Relaxed structures from a DFT study of Ga on Al's site at the Al core of the 30° Shockley partial in AlSb (F-43m)

They can include metastable forms and reference structures, such as a clean host or a free molecule. Learned potentials proposed many of the starting structures, and made any amorphous part.

The defect in the dipole's cell (Al287GaSb288, charge +2), relaxed in r2SCAN:
576
Lattice="23.3494 -21.4254 1.0394 22.1577 21.4254 -0.9375 0 0 17.4789" pbc="T T T"
Sb 13.61 10.251 -0.401
Al 16.151 11.132 -0.266
Al 31.295 11.139 -0.331
Sb 18.728 6.687 -0.213
Sb 26.31 6.67 -0.18
Al 21.257 7.565 -0.179
Al 28.826 7.555 -0.237
Sb 21.228 10.242 -0.196
Sb 28.791 10.227 -0.245
Al 23.753 11.124 -0.192
Sb 16.18 13.816 -0.238
Sb 23.754 13.802 -0.154
Al 18.717 14.699 -0.165
Al 26.273 14.69 -0.187
Sb 23.872 3.108 -0.09
Al 18.8 4.014 -0.138
Al 26.387 3.997 -0.116
Sb 18.789 17.379 -0.069
Sb 26.299 17.367 -0.103
Al 24.003 0.435 0.042
Al 16.573 0.459 0.048
Al 21.327 18.284 -0.047
Sb 14.118 -0.486 0.136
Al 14.143 -3.168 0.298
Al 29.275 -3.118 0.256
Sb 31.913 -7.561 0.422
Sb 34.463 -3.912 0.415
Al 11.686 -6.868 0.499
Al 34.443 -6.617 0.524
Sb 11.712 -4.237 0.505
Sb 9.136 -7.632 0.638
Al 6.644 -3.148 0.766
Al 37.019 -3.072 0.909
Sb 6.698 -0.455 0.928
Al 4.249 0.49 1.042
Sb 44.895 -0.459 1.163
Al 42.393 0.45 1.234
Sb 4.609 3.146 1.316
Sb 37.194 -0.413 1.384
Al 7.178 4.016 1.39
Sb 7.238 6.694 1.494
Al 37.578 4.08 1.618
Sb 37.623 6.74 1.663
Al 9.79 7.55 1.701
Sb 12.44 3.075 1.824
Sb 35.075 3.247 1.816
Al 32.592 7.613 1.803
Sb 32.571 10.274 1.829
Al 12.343 11.171 1.76
Sb 14.91 6.684 1.867
Sb 30.097 6.677 1.939
Sb 17.427 10.25 1.932
Al 27.531 11.115 1.947
Sb 10.436 -0.669 1.994
Al 14.967 4.007 1.952
Al 30.164 4.002 2.008
Sb 22.525 6.675 2.015
Al 17.445 7.57 1.958
Al 25.047 7.558 2.005
Sb 25.012 10.232 1.99
Al 19.96 11.131 1.986
Sb 19.975 13.811 2.024
Sb 27.521 13.787 1.98
Al 22.503 14.7 2.04
Sb 32.744 -0.46 2.118
Sb 20.076 3.118 2.069
Sb 27.656 3.107 2.072
Al 22.599 4.001 2.083
Sb 22.559 17.379 2.135
Al 25.083 18.284 2.108
Sb 25.308 -0.456 2.22
Al 20.239 0.448 2.245
Al 27.822 0.434 2.181
Sb 17.731 -0.447 2.293
Al 12.821 0.45 2.253
Sb 20.398 -18.296 2.395
Al 22.919 -17.386 2.352
Sb 22.994 -14.711 2.443
Sb 22.932 -4.011 2.376
Al 17.879 -3.121 2.405
Al 25.455 -3.128 2.383
Al 17.975 -13.803 2.509
Al 25.523 -13.819 2.451
Sb 17.981 -11.133 2.537
Sb 25.549 -11.142 2.484
Al 28.082 -10.258 2.531
Al 20.498 -10.245 2.486
Sb 20.474 -7.572 2.467
Sb 28.075 -7.58 2.501
Al 22.995 -6.686 2.45
Sb 15.378 -4.03 2.498
Sb 30.566 -4.013 2.482
Al 33.092 -3.082 2.534
Al 15.422 -6.706 2.55
Al 30.608 -6.69 2.583
Al 10.4 -3.283 2.616
Al 35.053 0.71 2.636
Sb 33.166 -11.179 2.69
Al 12.938 -10.29 2.676
Sb 12.923 -7.627 2.709
Sb 35.714 -7.556 2.74
Al 7.874 -6.756 2.836
Sb 7.886 -4.092 2.9
Al 38.261 -6.703 2.977
Al 8.163 0.461 2.998
Sb 38.322 -4.021 3.073
Al 40.882 -3.145 3.162
Sb 3.078 -0.458 3.233
Al 0.585 0.462 3.299
Sb 41.15 -0.474 3.403
Al 38.649 0.4 3.523
Sb 8.501 3.086 3.559
Sb 38.803 3.1 3.757
Al 11.079 3.914 3.942
Sb 11.074 6.617 3.916
Al 36.369 7.61 3.866
Al 33.872 4.176 4.008
Sb 33.832 6.814 4
Al 13.608 7.554 4.029
Sb 13.61 10.25 3.97
Al 31.311 11.136 4.034
Al 28.835 7.567 4.128
Sb 28.798 10.239 4.122
Al 16.148 11.136 4.106
Sb 16.17 13.823 4.138
Sb 16.255 3.115 4.178
Sb 31.429 3.101 4.181
Al 18.79 4.003 4.235
Sb 18.722 6.68 4.158
Sb 26.32 6.673 4.187
Al 21.252 7.563 4.192
Sb 21.228 10.241 4.172
Al 23.754 11.127 4.178
Sb 23.765 13.807 4.213
Al 18.709 14.699 4.211
Al 26.287 14.698 4.181
Al 31.526 0.405 4.33
Sb 23.877 3.111 4.276
Al 26.39 3.998 4.251
Sb 18.77 17.38 4.315
Sb 26.342 17.379 4.263
Al 21.305 18.282 4.33
Sb 21.539 -0.451 4.417
Sb 29.024 -0.462 4.413
Al 24.045 0.439 4.397
Al 16.408 0.451 4.446
Sb 24.163 -18.286 4.535
Al 26.702 -17.38 4.547
Al 19.144 -17.396 4.593
Sb 26.782 -14.705 4.64
Al 21.735 -13.818 4.635
Sb 24.262 -7.576 4.644
Sb 19.152 -4.016 4.585
Sb 26.733 -4.021 4.59
Al 21.664 -3.123 4.553
Al 29.26 -3.125 4.633
Sb 13.879 -0.468 4.562
Sb 19.217 -14.717 4.679
Al 29.323 -13.821 4.708
Sb 21.754 -11.141 4.669
Sb 29.361 -11.139 4.729
Al 16.723 -10.254 4.732
Al 24.279 -10.252 4.665
Sb 16.7 -7.584 4.72
Al 19.212 -6.689 4.654
Al 26.792 -6.696 4.673
Al 14.099 -3.139 4.673
Sb 14.217 -11.16 4.83
Al 31.902 -10.252 4.85
Sb 31.917 -7.558 4.791
Sb 34.483 -3.91 4.781
Al 11.627 -6.696 4.875
Al 34.451 -6.616 4.891
Sb 11.591 -3.998 4.889
Sb 9.131 -7.62 5.006
Al 6.71 -3.154 5.13
Sb 6.975 -0.471 5.237
Al 37.062 -3.104 5.261
Al 35.111 0.712 5.251
Al 4.447 0.459 5.371
Sb 44.818 -0.459 5.561
Al 42.318 0.452 5.646
Sb 37.429 -0.478 5.734
Sb 4.638 3.131 5.674
Al 7.197 4.007 5.74
Sb 7.249 6.688 5.851
Al 37.604 4.082 5.956
Sb 37.632 6.741 6.033
Sb 35.116 3.23 6.142
Al 9.796 7.55 6.064
Al 12.343 11.173 6.13
Sb 12.399 3.05 6.217
Sb 14.897 6.666 6.241
Al 32.583 7.627 6.21
Sb 32.568 10.285 6.214
Al 14.945 3.982 6.331
Al 30.153 4.007 6.346
Sb 30.09 6.682 6.309
Al 17.436 7.559 6.328
Sb 17.424 10.241 6.299
Al 27.53 11.11 6.318
Sb 20.082 3.118 6.436
Sb 27.648 3.107 6.443
Sb 22.528 6.675 6.382
Al 25.049 7.556 6.37
Sb 25.011 10.231 6.358
Al 19.958 11.124 6.354
Sb 19.979 13.805 6.389
Sb 27.516 13.782 6.356
Al 22.507 14.698 6.404
Sb 32.959 -0.399 6.48
Al 22.604 4.001 6.451
Sb 22.568 17.377 6.493
Al 25.092 18.289 6.462
Sb 17.762 -0.453 6.594
Sb 25.274 -0.46 6.613
Al 20.263 0.448 6.577
Al 27.775 0.434 6.585
Al 22.907 -17.384 6.727
Sb 20.383 -18.295 6.771
Sb 22.989 -14.709 6.815
Al 25.517 -13.811 6.823
Sb 20.471 -7.571 6.844
Al 22.992 -6.688 6.824
Sb 15.38 -4.037 6.839
Sb 22.927 -4.013 6.753
Sb 30.59 -3.991 6.846
Al 17.881 -3.125 6.758
Al 25.449 -3.131 6.757
Al 12.666 0.431 6.804
Al 17.981 -13.8 6.876
Sb 17.982 -11.13 6.911
Sb 25.55 -11.134 6.853
Al 20.499 -10.245 6.859
Al 28.085 -10.25 6.903
Sb 28.084 -7.57 6.871
Al 15.428 -6.71 6.905
Al 33.122 -3.049 6.891
Al 12.937 -10.292 7.013
Sb 12.926 -7.631 7.004
Al 30.62 -6.675 6.95
Sb 33.167 -11.18 7.057
Sb 35.71 -7.555 7.113
Al 7.869 -6.767 7.215
Al 10.374 -3.278 7.191
Sb 7.864 -4.106 7.306
Al 38.255 -6.699 7.36
Sb 38.303 -4.015 7.472
Al 40.86 -3.135 7.547
Sb 3.126 -0.451 7.526
Al 0.628 0.463 7.615
Al 8.003 0.489 7.553
Sb 10.37 -0.661 7.807
Sb 41.054 -0.457 7.828
Sb 8.462 3.116 7.95
Al 38.544 0.471 7.984
Sb 38.783 3.146 8.142
Al 36.365 7.616 8.233
Al 11.056 3.929 8.324
Sb 11.064 6.627 8.289
Sb 13.61 10.25 8.338
Al 33.87 4.056 8.356
Sb 33.856 6.726 8.359
Al 13.603 7.556 8.399
Al 31.295 11.139 8.408
Sb 16.276 3.116 8.544
Sb 31.394 3.132 8.542
Sb 18.728 6.687 8.526
Al 28.826 7.555 8.502
Sb 21.228 10.242 8.543
Sb 28.79 10.227 8.494
Al 16.151 11.13 8.474
Al 23.753 11.124 8.547
Sb 16.181 13.814 8.503
Al 31.608 0.47 8.622
Sb 23.872 3.108 8.649
Al 18.8 4.014 8.601
Al 26.387 3.998 8.623
Sb 26.31 6.671 8.559
Al 21.258 7.565 8.56
Sb 23.754 13.802 8.585
Al 18.719 14.697 8.575
Al 26.273 14.69 8.552
Sb 26.299 17.367 8.636
Sb 29.101 -0.452 8.749
Sb 18.791 17.377 8.672
Al 21.328 18.284 8.693
Sb 21.491 -0.449 8.8
Al 24.004 0.436 8.781
Al 16.574 0.459 8.787
Sb 24.175 -18.286 8.894
Al 26.713 -17.383 8.902
Al 21.649 -3.122 8.924
Sb 14.118 -0.486 8.875
Al 19.142 -17.391 8.973
Sb 26.787 -14.708 9
Al 21.735 -13.817 9.008
Sb 21.758 -11.14 9.039
Al 24.283 -10.25 9.036
Sb 24.268 -7.574 9.014
Al 19.198 -6.687 9.026
Al 26.798 -6.69 9.041
Sb 19.134 -4.011 8.958
Sb 26.744 -4.013 8.957
Al 14.143 -3.168 9.038
Al 29.274 -3.12 8.996
Sb 19.216 -14.714 9.052
Al 29.33 -13.832 9.071
Sb 29.362 -11.147 9.096
Al 16.711 -10.253 9.103
Sb 16.683 -7.58 9.094
Sb 14.194 -11.14 9.2
Al 31.901 -10.257 9.218
Sb 31.912 -7.562 9.162
Al 11.686 -6.867 9.238
Sb 11.712 -4.237 9.244
Sb 34.461 -3.913 9.157
Al 34.443 -6.619 9.264
Sb 9.136 -7.631 9.377
Al 6.645 -3.149 9.505
Al 37.018 -3.075 9.653
Sb 6.697 -0.456 9.667
Al 4.249 0.49 9.781
Sb 44.9 -0.46 9.904
Al 42.4 0.45 9.976
Sb 37.197 -0.415 10.135
Sb 4.609 3.146 10.055
Al 7.178 4.016 10.129
Sb 7.238 6.694 10.233
Al 37.583 4.078 10.361
Sb 37.624 6.739 10.404
Al 9.79 7.549 10.441
Al 32.588 7.619 10.546
Al 12.343 11.17 10.5
Sb 12.44 3.075 10.564
Sb 35.073 3.26 10.563
Sb 14.91 6.684 10.606
Sb 32.569 10.279 10.57
Sb 10.436 -0.669 10.733
Al 14.967 4.007 10.692
Al 30.162 4.004 10.75
Sb 30.095 6.679 10.68
Al 17.445 7.57 10.698
Al 25.047 7.558 10.744
Sb 17.428 10.249 10.672
Sb 25.012 10.232 10.729
Al 19.96 11.13 10.726
Al 27.531 11.115 10.687
Sb 27.521 13.787 10.72
Sb 20.076 3.118 10.808
Sb 27.655 3.107 10.812
Al 22.599 4.001 10.822
Sb 22.525 6.675 10.754
Sb 19.976 13.81 10.764
Al 22.504 14.699 10.779
Al 25.084 18.284 10.847
Sb 32.73 -0.465 10.87
Al 27.817 0.435 10.924
Sb 22.56 17.378 10.874
Sb 25.304 -0.457 10.962
Sb 17.731 -0.447 11.032
Al 12.821 0.449 10.992
Al 20.239 0.448 10.985
Sb 20.401 -18.296 11.135
Al 22.92 -17.386 11.092
Sb 22.931 -4.011 11.116
Al 17.879 -3.121 11.144
Al 25.454 -3.129 11.122
Sb 22.995 -14.711 11.183
Al 17.976 -13.803 11.248
Al 25.523 -13.819 11.191
Sb 25.549 -11.142 11.223
Al 20.498 -10.246 11.225
Sb 20.474 -7.572 11.207
Sb 28.074 -7.581 11.241
Al 22.995 -6.686 11.19
Sb 15.378 -4.03 11.238
Sb 30.564 -4.015 11.223
Sb 17.981 -11.133 11.276
Al 28.082 -10.259 11.27
Al 15.422 -6.705 11.29
Al 30.607 -6.692 11.323
Al 33.091 -3.089 11.278
Al 35.034 0.715 11.335
Sb 33.166 -11.179 11.429
Al 12.938 -10.289 11.416
Sb 12.923 -7.626 11.449
Al 10.4 -3.283 11.355
Sb 35.714 -7.558 11.48
Al 7.874 -6.756 11.576
Sb 7.886 -4.091 11.639
Al 38.261 -6.704 11.717
Al 8.162 0.461 11.737
Sb 38.322 -4.022 11.815
Al 40.882 -3.147 11.902
Sb 3.08 -0.458 11.973
Al 0.588 0.462 12.04
Sb 41.153 -0.477 12.142
Al 38.654 0.394 12.279
Sb 8.501 3.086 12.298
Sb 38.807 3.097 12.498
Al 36.37 7.611 12.606
Al 11.079 3.913 12.681
Sb 11.074 6.617 12.655
Sb 33.831 6.817 12.74
Sb 13.61 10.249 12.71
Al 33.868 4.181 12.76
Al 13.608 7.553 12.768
Al 16.148 11.136 12.846
Al 31.31 11.138 12.776
Sb 16.255 3.115 12.918
Sb 31.426 3.102 12.922
Sb 18.722 6.679 12.898
Sb 26.319 6.673 12.927
Al 21.252 7.562 12.932
Al 28.833 7.569 12.868
Sb 21.229 10.24 12.912
Sb 28.797 10.241 12.862
Al 23.754 11.127 12.918
Sb 16.171 13.822 12.877
Al 26.288 14.698 12.921
Sb 23.876 3.111 13.016
Al 18.79 4.003 12.975
Al 26.389 3.999 12.991
Sb 23.765 13.807 12.953
Al 18.709 14.699 12.95
Sb 26.342 17.379 13.002
Al 24.043 0.439 13.138
Al 31.522 0.407 13.085
Sb 18.771 17.379 13.055
Al 21.306 18.282 13.069
Sb 21.537 -0.451 13.158
Sb 29.02 -0.463 13.154
Al 16.408 0.451 13.185
Sb 24.165 -18.286 13.274
Al 19.147 -17.396 13.334
Al 26.703 -17.38 13.286
Sb 19.152 -4.016 13.325
Sb 26.732 -4.021 13.33
Al 21.663 -3.123 13.292
Sb 13.879 -0.468 13.302
Sb 19.218 -14.718 13.418
Sb 26.782 -14.705 13.38
Al 21.735 -13.818 13.374
Al 29.323 -13.821 13.448
Sb 21.754 -11.141 13.408
Al 24.279 -10.253 13.404
Sb 24.261 -7.576 13.384
Al 19.212 -6.69 13.394
Al 26.791 -6.696 13.412
Al 14.099 -3.138 13.412
Al 29.259 -3.126 13.374
Sb 29.361 -11.139 13.468
Al 16.723 -10.254 13.472
Sb 16.7 -7.584 13.459
Sb 31.917 -7.558 13.531
Sb 34.482 -3.913 13.522
Sb 14.217 -11.16 13.57
Al 31.902 -10.253 13.589
Al 11.627 -6.695 13.615
Al 34.451 -6.618 13.63
Sb 11.591 -3.998 13.628
Sb 9.131 -7.619 13.747
Al 6.71 -3.154 13.87
Ga 35.107 0.717 13.888
Al 37.058 -3.096 13.999
Sb 6.975 -0.471 13.977
Al 4.447 0.459 14.112
Sb 44.819 -0.46 14.301
Al 42.319 0.451 14.385
Sb 4.639 3.131 14.414
Sb 37.4 -0.47 14.471
Al 7.197 4.007 14.479
Sb 7.249 6.688 14.59
Al 37.597 4.078 14.691
Sb 37.632 6.738 14.772
Al 9.796 7.55 14.803
Sb 35.119 3.2 14.869
Al 12.343 11.172 14.869
Sb 12.399 3.05 14.957
Sb 14.897 6.666 14.981
Sb 30.089 6.683 15.048
Al 32.583 7.626 14.952
Sb 17.424 10.241 15.039
Sb 32.568 10.284 14.954
Al 14.945 3.982 15.071
Al 30.151 4.008 15.086
Sb 22.528 6.675 15.122
Al 17.436 7.559 15.067
Al 25.049 7.556 15.111
Sb 25.011 10.231 15.098
Al 19.958 11.125 15.094
Al 27.53 11.11 15.058
Sb 19.979 13.805 15.129
Sb 27.515 13.782 15.096
Al 22.507 14.698 15.144
Sb 32.989 -0.387 15.203
Sb 20.082 3.118 15.175
Sb 27.646 3.107 15.183
Al 22.604 4.001 15.191
Sb 22.568 17.377 15.232
Al 25.092 18.288 15.202
Sb 17.761 -0.453 15.334
Al 20.261 0.448 15.317
Al 27.775 0.433 15.327
Sb 25.272 -0.46 15.353
Sb 20.385 -18.295 15.511
Al 22.908 -17.384 15.466
Sb 22.927 -4.013 15.493
Al 17.881 -3.126 15.498
Al 25.449 -3.131 15.496
Al 12.666 0.431 15.544
Sb 22.99 -14.708 15.554
Al 17.981 -13.801 15.615
Al 25.518 -13.81 15.563
Sb 25.551 -11.133 15.593
Al 20.499 -10.245 15.598
Al 28.086 -10.249 15.643
Sb 20.471 -7.571 15.583
Sb 28.085 -7.568 15.61
Al 15.428 -6.711 15.645
Al 22.992 -6.688 15.564
Sb 15.38 -4.037 15.579
Sb 30.594 -3.986 15.586
Al 33.126 -3.037 15.629
Sb 17.982 -11.131 15.651
Sb 12.926 -7.631 15.744
Al 30.622 -6.671 15.69
Sb 33.168 -11.18 15.797
Al 12.937 -10.292 15.752
Sb 35.71 -7.555 15.853
Al 10.375 -3.278 15.931
Al 7.869 -6.766 15.955
Sb 7.864 -4.105 16.046
Al 38.254 -6.698 16.097
Sb 38.303 -4.013 16.208
Al 40.859 -3.133 16.284
Sb 3.126 -0.451 16.266
Al 8.003 0.489 16.293
Al 0.627 0.463 16.355
Sb 10.37 -0.661 16.547
Sb 41.044 -0.454 16.562
Al 38.532 0.476 16.714
Sb 8.463 3.116 16.69
Sb 38.781 3.149 16.879
Sb 11.065 6.628 17.028
Al 36.365 7.614 16.971
Al 11.056 3.929 17.063
Al 33.876 4.038 17.083
Sb 33.86 6.713 17.094
Al 13.603 7.556 17.138
Al 31.624 0.468 17.347
Sb 16.276 3.116 17.284
Sb 31.394 3.13 17.278
Sb 29.11 -0.451 17.485
Sb 21.49 -0.45 17.539
Sb 24.175 -18.286 17.634
Al 26.713 -17.383 17.642
Al 19.141 -17.39 17.71
Sb 26.787 -14.708 17.74
Al 21.735 -13.817 17.747
Sb 19.134 -4.011 17.697
Sb 26.745 -4.012 17.696
Al 21.649 -3.122 17.664
Sb 19.215 -14.713 17.791
Al 29.33 -13.832 17.81
Sb 21.758 -11.14 17.778
Sb 29.362 -11.147 17.836
Al 16.71 -10.254 17.842
Al 24.283 -10.25 17.776
Sb 16.682 -7.581 17.833
Sb 24.269 -7.573 17.753
Al 19.198 -6.687 17.765
Al 26.799 -6.689 17.78
Sb 14.194 -11.141 17.939
Al 31.901 -10.256 17.957
